{"formula": "Ca3Al2Si3O12", "sg": "Ia-3d", "xc": "DFT-r2SCAN", "density-of-states mass of the electrons [mₑ]": 0.62, "density-of-states mass of the holes [mₑ]": 10.72, "electrons' least distance to the next band, among the states near their edge [eV]": 0.34, "electron mass in the lightest direction [mₑ]": 0.64, "electron mass in the heaviest direction [mₑ]": 0.64, "distance from the electrons' edge to the other spin's [eV]": 0.00}
{"formula": "NbNF", "sg": "I4_1md", "xc": "DFT-r2SCAN", "bulk modulus [GPa]": 116}
{"formula": "FeTi6SbO16", "sg": "C2/m", "xc": "r²SCAN+U", "shear modulus [GPa]": 116, "Young's modulus [GPa]": 297}
{"formula": "CaGe2As2(0001) slab", "sg": "R-3m", "xc": "r²SCAN+rVV10", "ionization energy [eV]": 4.05}
{"formula": "Ag2SeS", "sg": "P-4m2", "xc": "r²SCAN+rVV10", "density [g/cm³]": 5.77, "energy above competing phases [meV/atom]": 238, "cohesive energy [eV/atom]": 2.90, "states at Fermi level [per eV per atom]": 0.83}
{"formula": "Li2Pd2H3", "sg": "P4/mmm", "case": "spin-orbit: if heavy", "xc": "isotropic Eliashberg theory in r²SCAN", "superconducting temperature by isotropic Eliashberg theory [K]": 6.4}
{"formula": "BaNi4F12", "sg": "I4/mmm", "xc": "DFT-r2SCAN", "energy of formation [eV/atom]": -2.41}
{"formula": "hexagonal hafnium diboride", "case": "spin-orbit: if heavy", "xc": "the Boltzmann equation for a metal (r²SCAN, scaled by Ziman's formula, with PBEsol's spin-orbit correction)", "phonon-limited resistivity at 77 K by Ziman's formula in r2SCAN, with any correction for spin-orbit coupling [μΩ cm]": 0.45}
{"formula": "Y2Zr3Rh2(510) slab", "sg": "C2/c", "xc": "DFT-r2SCAN", "remark": "perhaps lowered by a distortion", "surface energy [J/m2]": 1.45}
{"formula": "ScW2B6", "sg": "R-3m", "xc": "DFT-r2SCAN", "energy of formation [eV/atom]": -0.50}
{"formula": "scandium oxyiodide", "sg": "C2/m", "xc": "DFT-HSE06", "calculated least direct gap [eV]": 3.31}
{"formula": "Ca2CdSb2", "sg": "Cmc2_1", "xc": "r²SCAN+rVV10", "energy of formation [eV/atom]": -0.96}
{"formula": "indium(I) selenide", "sg": "P-3m1", "case": "spin-orbit: if heavy", "xc": "phonons alone in r²SCAN, at 300 K", "phonon-limited resistivity at 300 K in r2SCAN, with any correction for spin-orbit coupling [μΩ cm]": 39.30, "mean free path of electrons at 300 K in r2SCAN, with any correction for spin-orbit coupling [nm]": 5.9}
{"formula": "Ni3Zr4S8", "sg": "P3m1", "case": "start: r²SCAN, carriers: electrons", "xc": "G0W0 from r²SCAN, with spin-orbit coupling where it matters, at 300 K", "density-of-states mass of the electrons by G0W0 [mₑ]": 4.05}
{"formula": "SiSeS", "sg": "P2_1/c", "xc": "HSE06 with spin-orbit coupling where it matters, averaged at 300 K, over all directions", "mean hole mass in HSE06 [mₑ]": 2.70}
{"formula": "CaPb4Se5", "sg": "I4/mmm", "case": "temperature: 600, bands: hse06, carriers: holes, doping: 19", "xc": "AMSET without the carriers' screening of phonons (r²SCAN's bands fitted to HSE06's, with spin-orbit coupling)", "Seebeck coefficient with 10¹⁹ holes per cm³ at 600 K by AMSET [μV/K]": 294, "peak power factor with holes at 600 K by AMSET [μW/(cm K²)]": 20.0, "peak power factor with holes at 600 K by AMSET along the best axis [μW/(cm K²)]": 23.1, "ratio of the best axis's peak power factor with holes at 600 K by AMSET to the worst axis's at that doping": 1.6, "peak figure of merit with holes at 600 K for an assumed lattice": 0.52}
{"formula": "LaCoBN", "sg": "P4/nmm", "case": "spin-orbit: if heavy", "xc": "linear response in r²SCAN", "electron-phonon coupling λ": 0.24}
{"formula": "LiPdGa(11-20) slab", "sg": "P-3m1", "xc": "DFT-r2SCAN", "surface energy [J/m2]": 1.09}
{"formula": "HgZnTe2", "sg": "Pna21", "xc": "AMSET without the carriers' screening of phonons (r²SCAN's bands fitted to HSE06's, with spin-orbit coupling)", "share of polar phonons in the pure crystal's scattering of holes at 600 K [%]": 95, "ratio of the best axis's peak power factor with holes at 600 K by AMSET to the worst axis's at that doping": 1.1, "peak power factor with holes at 600 K by AMSET along the best axis [μW/(cm K²)]": 10.4, "conductivity with 10¹⁹ holes per cm³ at 600 K by AMSET [S/cm]": 29, "mobility with 10¹⁹ holes per cm³ at 600 K by AMSET [cm²/(V s)]": 18}
{"formula": "Lu2CrSbO7", "sg": "C2/c", "case": "temperature: 300", "xc": "Boltzmann equation in PET-OMat, on a structure that the potential relaxed and DFT didn't", "mean width of the phonons, as a share of their frequency, at 300 K by the Boltzmann equation in a learned potential [%]": 3.27, "share of the heat-carrying phonons' scattering that is by four-phonon collisions at 300 K by the Boltzmann equation in a learned potential [%]": 9.2, "free path beyond which half of the heat is carried at 300 K by the Boltzmann equation in a learned potential [nm]": 66.5}
{"formula": "CaGa2AlON3", "sg": "P3m1", "xc": "DFT-r2SCAN", "energy of formation [eV/atom]": -1.46}
{"formula": "MoOs6", "sg": "P6_3/m", "xc": "Meep, on r²SCAN", "wire-grid extinction ratio at 193 nm [dB]": 18.7, "wire-grid transmittance at 193 nm [%]": 42}
{"formula": "Ba11Zr5Sb6O33", "sg": "R3m", "xc": "DFT-r2SCAN", "density [g/cm³]": 6.42, "energy above competing phases [meV/atom]": 56, "cohesive energy [eV/atom]": 5.74}
{"formula": "alpha-beryllium nitride", "observed": "formation enthalpy -588.27 kJ/mol, or -1.2194 eV/atom (cubic, 298.15 K)", "xc": "DFT-r2SCAN", "energy of formation [eV/atom]": -1.22}
{"formula": "Ho5Si3C", "sg": "P6_3/mcm", "xc": "r²SCAN, for the best-conducting or the mean polarisation", "remark": "above a zero of ε1 at 0.77 eV that is too damped to count", "energy of the lowest plasmon for the best-conducting or the mean polarisation [eV]": 15.15}
{"formula": "Ge9Si", "sg": "I-4m2", "xc": "DFT-r2SCAN", "energy of formation [eV/atom]": 0.00}
{"formula": "Ge2B2O7", "sg": "C2/m", "xc": "DD-r²SCANH with spin-orbit coupling", "calculated band gap [eV]": 6.07}
{"formula": "MnVF4", "sg": "Pnma", "case": "temperature: 300", "xc": "Boltzmann equation in PET-OMat, on a structure that the potential relaxed and DFT didn't", "mean lattice thermal conductivity at 300 K by the Boltzmann equation in a learned potential [W/(m K)]": 6.38, "lattice thermal conductivity in its best direction at 300 K by the Boltzmann equation in a learned potential [W/(m K)]": 11.48, "lattice thermal conductivity in its worst direction at 300 K by the Boltzmann equation in a learned potential [W/(m K)]": 3.79, "ratio of the best direction's lattice thermal conductivity to the worst's at 300 K by the Boltzmann equation in a learned potential": 3.03, "mean lattice thermal conductivity with one isotope of each element at 300 K by the Boltzmann equation in a learned potential [W/(m K)]": 6.38, "mean width of the phonons, as a share of their frequency, at 300 K by the Boltzmann equation in a learned potential [%]": 2.00}
{"formula": "delafossite copper gallium oxide", "sg": "R-3m", "case": "temperature: 300", "xc": "DFT-r2SCAN", "share of the heat-carrying phonons' scattering that is by four-phonon collisions at 300 K by the Boltzmann equation in r2SCAN [%]": 15.1, "free path beyond which half of the heat is carried at 300 K by the Boltzmann equation in r2SCAN [nm]": 120.3}
{"formula": "KNbSe2", "sg": "P-6m2", "xc": "r²SCAN+rVV10", "density [g/cm³]": 5.34, "energy above competing phases [meV/atom]": 12, "cohesive energy [eV/atom]": 4.47}
{"formula": "Ni5O8", "sg": "R-3m", "xc": "r²SCAN+U", "shear modulus [GPa]": 75, "Young's modulus [GPa]": 189}
{"formula": "Mg2TiVWN5", "sg": "P6_3mc", "xc": "DFT-r2SCAN", "calculated band gap [eV]": 0.00}